First-principles data

formula  case  method  remark  result
clean W(110) surface  reaction Zr(NMe2)4 → Zr(NMe2)3* + NMe2* (Zr(NMe2)4 = tetrakis(dimethylamido)zirconium) at a full inhibitor layer of aniline (bound by aniline → C6H6N* + ½ H2; 2.7 per nm²), lateral cell area: 1.48 nm²  optB88-vdW//r2SCAN+rVV10  not checked against measurements; an unconfirmed saddle  E$_{TS}$ − E(separated reactants) 1.00 eV; surface reaction barrier starting from the adsorbed state 2.17 eV; change in transition-state energy on inhibition, inhibited minus uninhibited, most favourable site on each surface 4.12 eV
bare Mo(110)  H2 adsorbed on a full inhibitor layer of 2,2,6,6-tetramethyl-3,5-heptanedione (enol) (bound by Hthd → C11H19O2* + ½ H2; 1.3 per nm²), 1.54 nm² cell  rev-vdW-DF2//r2SCAN+rVV10  r2SCAN+rVV10 missed its lab check on layers' densities and losses; a bond of the adsorbed molecule is much longer than in the gas  adsorption energy of the intact molecule, negative when bound -0.36 eV
hydroxyl-covered wurtzite ZnO(0001) (bridging OH coverage 5.6 nm⁻²)  reaction O-H* + Ru(EtCp)2 → O-Ru(EtCp)* + EtCpH (Ru(EtCp)2 = bis(ethylcyclopentadienyl)ruthenium) at a full inhibitor layer of (dimethylamino)trimethylsilane (bound by SiMe3(NMe2) + H* → SiC3H9* + C2H7N; 2.8 per nm²), less one molecule per cell,, supercell area 1.44 nm², p$_{gas}$ = 10 Pa  transition-state theory on r2SCAN+rVV10  not checked against measurements; the polar slab has an unscreened field; the separated products may be too high; with estimated vibrations  Arrhenius activation energy for product desorption into the gas phase at 250 °C 0.61 eV; log10 of the prefactor of desorption of the gaseous product in s⁻¹ at 250 °C 18.7; log10[k$_{des}$(product) (s⁻¹)] at 250 °C 12.8
clean Ru(0001) surface  reaction [C9H15N2]* + Hf(NMe2)4 → NMe2* + [C9H15N2]Hf(NMe2)3* (Hf(NMe2)4 = tetrakis(dimethylamido)hafnium) at a full inhibitor layer of 1,3-diisopropylimidazol-2-ylidene (bound by IiPr → C9H15N2* + ½ H2; 1.9 per nm²), supercell area 1.57 nm², p$_{gas}$ = 10 Pa  transition-state theory on rev-vdW-DF2//r2SCAN+rVV10  not checked against measurements; from a constrained structure, not a true saddle; the final products' energy is unknown; with estimated vibrations  lg(r$_{net}$ / s⁻¹) per site, competing pathways excluded, T = 150 °C -50.3; lg(r$_{net}$ / s⁻¹) per site, competing pathways excluded, T = 250 °C -42.0; lg(r$_{net}$ / s⁻¹) per site, competing pathways excluded, T = 350 °C -36.3
amorphous HfO$_2$ with 6.7×10¹⁴ OH/cm²  reaction O-H* + Hf(NMe2)4 → O-Hf(NMe2)3* + HNMe2 (Hf(NMe2)4 = tetrakis(dimethylamido)hafnium) at a full inhibitor layer of (3-aminopropyl)triethoxysilane (bound by APTES + H* → SiC7H18NO2* + C2H6O; 1.7 per nm²), less one molecule per cell,, supercell area 1.19 nm², p$_{gas}$ = 10 Pa  transition-state theory on optB88-vdW//r2SCAN+rVV10  not checked against measurements; one patch of a glass that a learned potential made; the reference layer relaxed to a lower form; with estimated vibrations  lg(r$_{net}$ / s⁻¹) per site, competing pathways excluded, T = 150 °C 4.1; lg(r$_{net}$ / s⁻¹) per site, competing pathways excluded, T = 250 °C 4.1; lg(r$_{net}$ / s⁻¹) per site, competing pathways excluded, T = 350 °C 4.0
bare RuO$_2$(110) slab  reaction HfCl4 → HfCl3* + Cl* at a full inhibitor layer of aniline (bound by aniline → C6H6N* + H*; 1.7 per nm²), supercell area 1.18 nm², p$_{gas}$ = 10 Pa  transition-state theory on rev-vdW-DF2//r2SCAN+rVV10  not checked against measurements; an unconfirmed saddle; its electronic state is in doubt; r2SCAN+rVV10's magnetism here may be an artefact; the inhibitors move aside, over an unknown barrier; the product can fall back, so it assumes a further step that takes 1 s; with estimated vibrations  lg(r$_{net}$ / s⁻¹) per site, competing pathways excluded, T = 150 °C 2.7; lg(r$_{net}$ / s⁻¹) per site, competing pathways excluded, T = 250 °C 2.2; lg(r$_{net}$ / s⁻¹) per site, competing pathways excluded, T = 350 °C 1.9
amorphous SiO$_2$ with 4.1×10¹⁴ OH/cm²  reaction O-H* + Mo(MeCp)(CO)2(NO) → O-Mo(CO)2(NO)* + MeCpH (Mo(MeCp)(CO)2(NO) = dicarbonyl(methylcyclopentadienyl)(nitrosyl)molybdenum) at a full inhibitor layer of acetic acid (bound by AcOH + OH* → C2H3O2* + H2O; 3.4 per nm²), less one molecule per cell,, lateral cell area: 1.45 nm²  r2SCAN+rVV10  not checked against measurements; one patch of a glass that a learned potential made; the slab has a lower form  ΔE, separated reactants → adsorbed products -0.30 eV; reaction energy between isolated reactants and isolated products 0.12 eV
clean Cu(111) surface  reaction Si(NCO)4 → Si(NCO)3* + NCO* at a full inhibitor layer of butanethiol (bound by BuSH → C4H9S* + ½ H2; 6.1 per nm²), supercell area 1.48 nm², p$_{gas}$ = 10 Pa  transition-state theory on r2SCAN+rVV10  not checked against measurements; from a constrained structure, not a true saddle; includes a rearrangement of the surface; the final products' energy is unknown; the inhibitors move aside, over an unknown barrier; with estimated vibrations  lg(r$_{net}$ / s⁻¹) per site, competing pathways excluded, T = 150 °C -66.6; lg(r$_{net}$ / s⁻¹) per site, competing pathways excluded, T = 250 °C -54.3; lg(r$_{net}$ / s⁻¹) per site, competing pathways excluded, T = 350 °C -45.9
bare TiN(100) slab  reaction RuO4 → RuO3* + O* at a full inhibitor layer of methanesulfonic acid (bound by MeSO3H → CH3SO3* + ½ H2; 5.6 per nm²), less one molecule per cell,, supercell area 1.78 nm², p$_{gas}$ = 10 Pa  transition-state theory on optB88-vdW//r2SCAN+rVV10  not checked against measurements; a higher saddle may lie on the way; no saddle was found; the product can fall back, so it assumes a further step that takes 1 s; the products lie above the transition state; with estimated vibrations  lg(r$_{net}$ / s⁻¹) per site, competing pathways excluded, T = 150 °C -17.9; lg(r$_{net}$ / s⁻¹) per site, competing pathways excluded, T = 250 °C -14.5; lg(r$_{net}$ / s⁻¹) per site, competing pathways excluded, T = 350 °C -12.2
clean c-TaN(100), distorted  MoCl5 adsorbed on a full inhibitor layer of (dimethylamino)trimethylsilane (bound by SiMe3(NMe2) → SiC5H14N* + ½ H2; 1.9 per nm²), lateral cell area: 1.54 nm²  transition-state theory on optB88-vdW//r2SCAN+rVV10  not checked against measurements; its electronic state is in doubt; the ideal slab's distortion is peculiar to this cell; with estimated vibrations  molecular desorption activation energy from the local Arrhenius slope at 400 °C 5.87 eV; log10 of the rate coefficient for molecular desorption in s⁻¹ at 250 °C -36.9; log10 of the rate coefficient for molecular desorption in s⁻¹ at 400 °C -24.3; log10 of the rate coefficient for molecular desorption in s⁻¹ at 550 °C -16.3
a-Si$_3$N$_4$ with 4.3 F/nm² and 4.3 NH/nm²  reaction N-H* + Ru(EtCp)2 → N-Ru(EtCp)* + EtCpH (Ru(EtCp)2 = bis(ethylcyclopentadienyl)ruthenium), lateral cell area: 1.16 nm²  r2SCAN+rVV10  one patch of a glass that a learned potential made; the slab has a lower form  d$_{TS}$(H–C) of the bond formed in the reaction 1.33 Å; d$_{TS}$(Ru–N) of the bond formed in the reaction 2.18 Å; N–H separation at the saddle point for the bond that breaks 1.38 Å; Ru-C interatomic distance at the TS geometry (min. of 5 bonds broken in the reaction) 2.20 Å; longest ruthenium–carbon distance in the transition state among the 5 such bonds broken in the reaction 3.04 Å; lower limit of the transition-state imaginary frequency 1239 cm-1
clean Pt(111) surface  reaction Hf(NMe2)4 → Hf(NMe2)3* + NMe2* (Hf(NMe2)4 = tetrakis(dimethylamido)hafnium) at a full inhibitor layer of butylphosphonic acid (bound by BuPO3H2 → PC4H10O3* + ½ H2; 4.8 per nm²), supercell area 1.67 nm², p$_{gas}$ = 10 Pa  transition-state theory on r2SCAN+rVV10  not checked against measurements; a surface atom is drawn up, over an unknown barrier; from a constrained structure, not a true saddle; the final products' energy is unknown; the inhibitors move aside, over an unknown barrier; with estimated vibrations  lg(r$_{net}$ / s⁻¹) per site, competing pathways excluded, T = 150 °C -38.9; lg(r$_{net}$ / s⁻¹) per site, competing pathways excluded, T = 250 °C -32.9; lg(r$_{net}$ / s⁻¹) per site, competing pathways excluded, T = 350 °C -28.8
bare W$_2$N(001) with the tetragonal β-Mo$_2$N structure  reaction MoO2Cl2 → MoO2Cl* + Cl* at a full inhibitor layer of (dimethylamino)trimethylsilane (bound by SiMe3(NMe2) → SiC5H14N* + ½ H2; 2.0 per nm²), less one molecule per cell,, supercell area 1.46 nm², p$_{gas}$ = 10 Pa  transition-state theory on r2SCAN+rVV10  not checked against measurements; its electronic state is in doubt; the product can fall back, so it assumes a further step that takes 1 s; the slab has a lower form; with estimated vibrations  lg(r$_{net}$ / s⁻¹) per site, competing pathways excluded, T = 250 °C 1.7; lg(r$_{net}$ / s⁻¹) per site, competing pathways excluded, T = 400 °C 1.5; lg(r$_{net}$ / s⁻¹) per site, competing pathways excluded, T = 550 °C 1.4
amorphous MoO$_3$, OH coverage 4.1 nm⁻² (native MoOx model)  reaction Ru(EtCp)2 → C14H17Ru* + H* (by C-H scission, and then H2O leaves to the gas; Ru(EtCp)2 = bis(ethylcyclopentadienyl)ruthenium) at a full inhibitor layer of (dimethylamino)trimethylsilane (bound by SiMe3(NMe2) + H* → SiC3H9* + C2H7N; 2.7 per nm²), supercell area 1.46 nm², p$_{gas}$ = 10 Pa  transition-state theory on optB88-vdW//r2SCAN+rVV10  not checked against measurements; one patch of a glass that a learned potential made; with estimated vibrations  Arrhenius activation energy for product desorption into the gas phase at 250 °C 0.76 eV; log10[k$_{des}$(product) (s⁻¹)] at 250 °C 5.3
wurtzite CoO(0001) with 5.7 bridging OH per nm² (a model of cobalt's native oxide)  reaction [C6H6N]* + Ru(tmm)(CO)3 → [C6H6N]Ru(tmm)(CO)2* + CO (Ru(tmm)(CO)3 = tricarbonyl(trimethylenemethane)ruthenium) at a full inhibitor layer of aniline (bound by aniline + OH* → C6H6N* + H2O; 3.6 per nm²), 1.40 nm² cell  optB88-vdW//r2SCAN+rVV10  not checked against measurements; from a constrained structure, not a true saddle; this method nearly closes the oxide's gap  E$_{TS}$ − E(separated reactants) 3.30 eV; surface reaction barrier starting from the adsorbed state 4.12 eV
clean C54-TiSi$_2$(001) surface  reaction Ru(EtCp)(dmpd) → C14H19Ru* + H* (by C-H scission; Ru(EtCp)(dmpd) = (2,4-dimethylpentadienyl)(ethylcyclopentadienyl)ruthenium), lateral cell area: 1.57 nm²  optB88-vdW//r2SCAN+rVV10  r2SCAN+rVV10 missed its lab check on barriers; a higher saddle may lie on the way; its electronic state is in doubt; the adsorbed molecule has a nearly broken bond; the slab has a lower form  surface reaction barrier starting from the adsorbed state 0.79 eV
W native oxide, modeled as a-WO$_3$ with 4.1 OH/nm²  reaction Ru(chd)(CO)3 → Ru(chd)(CO)2* + CO (Ru(chd)(CO)3 = tricarbonyl(1,3-cyclohexadiene)ruthenium), lateral cell area: 1.46 nm²  optB88-vdW//r2SCAN+rVV10  r2SCAN+rVV10 missed its lab check on barriers; a lower path may exist; one patch of a glass that a learned potential made  surface reaction barrier starting from the adsorbed state 1.61 eV; E$_{TS}$ − E(separated reactants) 0.71 eV
amorphous TiO$_2$ with an OH density of 4.1 per nm², holding the product of O-H* + MoOCl$_4$ → O-MoOCl$_3$* + HCl  H2 adsorbed, lateral cell area: 1.46 nm²  rev-vdW-DF2//r2SCAN+rVV10  not checked against measurements; one patch of a glass that a learned potential made  adsorption energy of the intact molecule, negative when bound -0.06 eV
bare Ta(110) versus methylated amorphous SiO$_2$ (a model of SiOCH), with 2.8 Si-CH$_3$ and 1.4 OH per nm²  initial uptake of bis(ethylcyclopentadienyl)ruthenium with no inhibitor, precursor pressure of 10 Pa  transition-state theory on optB88-vdW//r2SCAN+rVV10 (no better than guessing on published processes)  r2SCAN+rVV10 missed its lab check on sticking probabilities; first steps on ideal surfaces, not a film's selectivity; one patch of a glass that a learned potential made; the limits are for a further step that takes 1 s or no time; the slab may have a lower form; this approach missed its lab check on selectivity; uptake on SiOCH may be too high; uptake on Ta(110) may be too high  minimum log10 ratio of the uptake rate on Ta(110) to that on SiOCH at 150 °C 14.4; upper estimate of log10 of the uptake rate on Ta(110) relative to SiOCH at 150 °C 18.1
amorphous Al$_2$O$_3$ with 7.2×10¹⁴ OH/cm²  MoCl5 adsorbed on a full inhibitor layer of pinacolborane (bound by HBpin + H* → BC6H12O2* + H2; 2.7 per nm²), less one molecule per cell,, lateral cell area: 1.11 nm²  HSE06-D3(BJ)//r2SCAN+rVV10  not checked against measurements; includes a rearrangement of the surface; one patch of a glass that a learned potential made; the slab has a lower form  adsorption energy of the intact molecule, negative when bound -1.47 eV
(0001) facet of hexagonal La$_2$O$_3$ bearing 10.0 hydroxyl (OH) groups per square nanometer  tricarbonyl(trimethylenemethane)ruthenium adsorbed, supercell area 1.20 nm², p$_{gas}$ = 10 Pa  transition-state theory on r2SCAN+rVV10  not checked against measurements; includes a rearrangement of the surface; the slab has a lower form; the surface has many forms, and lower ones may exist  common logarithm of the fraction of sites occupied by the intact molecule at equilibrium at 250 °C, disregarding reactions -6.7
NH$_2$/H-terminated Si(100)-(2×1) (one of each per dimer, all NH$_2$ on the same side of the dimer row)  reaction Si-H* + Ru(EtCp)2 → Si-Ru(EtCp)* + EtCpH (Ru(EtCp)2 = bis(ethylcyclopentadienyl)ruthenium) at a full inhibitor layer of butanethiol (bound by BuSH + NH2* → C4H9S* + NH3; 3.4 per nm²), supercell area 1.18 nm², p$_{gas}$ = 10 Pa  transition-state theory on r2SCAN+rVV10  not checked against measurements; with estimated vibrations  lg(r$_{net}$ / s⁻¹) per site, competing pathways excluded, T = 150 °C -26.3; lg(r$_{net}$ / s⁻¹) per site, competing pathways excluded, T = 250 °C -21.9; lg(r$_{net}$ / s⁻¹) per site, competing pathways excluded, T = 350 °C -18.9
bare TiC(100) slab  reaction HfCp(NMe2)3 → Hf(C5H5)(NMe2)2* + NMe2* (HfCp(NMe2)3 = (cyclopentadienyl)tris(dimethylamido)hafnium), lateral cell area: 1.21 nm²  r2SCAN+rVV10  crowded by its periodic images; the saddle covers only part of the step; the saddle may be that of another motion  net Bader charge of the reacting Ti atom at the TS 1.84 e; net Bader charge of the reacting C atom at the TS -1.98 e; net Bader charge of the reacting Hf atom at the TS 2.23 e; net Bader charge of the reacting N atom at the TS -1.02 e